Simulation summary

Ta4AgTe8 (space group R-3m)
functional: r²SCAN+rVV10
reflection dip wavelength λ_dip: 460 nm
reflectance at the dip: 30 %

AuRh2Hf2 (space group P4/mbm)
functional: r2SCAN
reflection dip wavelength λ_dip: 400 nm
reflectance at the dip: 43 %

BiRhY (space group P-62m)
functional: r2SCAN
reflection dip wavelength λ_dip: 560 nm
reflectance at the dip: 43 %

AuAg5Sr6 (space group Cmmm)
functional: r2SCAN
reflection dip wavelength λ_dip: 630 nm
reflectance at the dip: 37 %

L21 SnHfCo2
functional: r2SCAN
reflection dip wavelength λ_dip: 520 nm
reflectance at the dip: 45 %

SnZnNd (space group P63/mmc)
functional: r2SCAN
reflection dip wavelength λ_dip: 540 nm
reflectance at the dip: 47 %

Sc3CSb (space group Cmmm)
functional: r2SCAN
reflection dip wavelength λ_dip: 520 nm
reflectance at the dip: 36 %

MgMn4S8 (space group F-43m)
functional: r2SCAN
reflection dip wavelength λ_dip: 610 nm
reflectance at the dip: 30 %

Au2PdMg8 (space group C2/m)
functional: r2SCAN
reflection dip wavelength λ_dip: 700 nm
reflectance at the dip: 72 %

Al5Ba5Ge (space group P-6m2)
functional: r2SCAN
reflection dip wavelength λ_dip: 510 nm
reflectance at the dip: 46 %

RhSc3O (space group I4/mcm)
functional: r2SCAN
reflection dip wavelength λ_dip: 620 nm
reflectance at the dip: 37 %

HfMgSc4 (space group P4/mmm)
functional: r2SCAN
reflection dip wavelength λ_dip: 400 nm
reflectance at the dip: 43 %

Zn2CuLa3 (space group Cmmm)
functional: r2SCAN
reflection dip wavelength λ_dip: 650 nm
reflectance at the dip: 57 %

ordered Hf0.625Zr0.375 (space group Pmm2)
functional: r2SCAN
reflection dip wavelength λ_dip: 670 nm
reflectance at the dip: 56 %

Ag2V3TeS6 (space group Amm2)
functional: r2SCAN
reflection dip wavelength λ_dip: 400 nm
reflectance at the dip: 33 %

IrNb3S8 (space group C2/m)
functional: r²SCAN+rVV10
reflection dip wavelength λ_dip: 460 nm
reflectance at the dip: 27 %

Ti4Fe3Co (space group Pmmm)
functional: r2SCAN
reflection dip wavelength λ_dip: 510 nm
reflectance at the dip: 51 %

InAgScCa (space group F-43m)
functional: r2SCAN
reflection dip wavelength λ_dip: 400 nm
reflectance at the dip: 39 %

IrFe2Ti (space group F-43m)
functional: r2SCAN
reflection dip wavelength λ_dip: 470 nm
reflectance at the dip: 50 %

SnZrSc2N (space group P4/mmm)
functional: r2SCAN
reflection dip wavelength λ_dip: 490 nm
reflectance at the dip: 34 %

Ga4Ti2Hf (space group I4/mmm)
functional: r2SCAN
reflection dip wavelength λ_dip: 550 nm
reflectance at the dip: 44 %

Nb4AuSiC2 (space group P-6m2)
functional: r2SCAN
reflection dip wavelength λ_dip: 440 nm
reflectance at the dip: 47 %

Ga2CuLu (space group Cmcm)
functional: r2SCAN
reflection dip wavelength λ_dip: 410 nm
reflectance at the dip: 49 %

Cu3ScLa2Ge4 (space group P-4m2)
functional: r2SCAN
reflection dip wavelength λ_dip: 610 nm
reflectance at the dip: 50 %

Th6Mn23-type Fe23Yb6
functional: r2SCAN
reflection dip wavelength λ_dip: 560 nm
reflectance at the dip: 52 %

Zn6AuAg (space group P-6m2)
functional: r2SCAN
reflection dip wavelength λ_dip: 740 nm
reflectance at the dip: 53 %

Rh2KSe4 (space group P2/m)
functional: r²SCAN+rVV10
reflection dip wavelength λ_dip: 600 nm
reflectance at the dip: 35 %

Al3La2Si (space group Pmm2)
functional: r2SCAN
reflection dip wavelength λ_dip: 460 nm
reflectance at the dip: 45 %

RhRu4V5 (space group P4/mmm)
functional: r2SCAN
reflection dip wavelength λ_dip: 510 nm
reflectance at the dip: 55 %

In5AgLa6 (space group Cmmm)
functional: r2SCAN
reflection dip wavelength λ_dip: 400 nm
reflectance at the dip: 49 %

ScRh3B2 (space group P6/mmm)
functional: r2SCAN
reflection dip wavelength λ_dip: 470 nm
reflectance at the dip: 41 %

Bi2Ni (space group Pnma)
functional: r²SCAN+rVV10
reflection dip wavelength λ_dip: 440 nm
reflectance at the dip: 58 %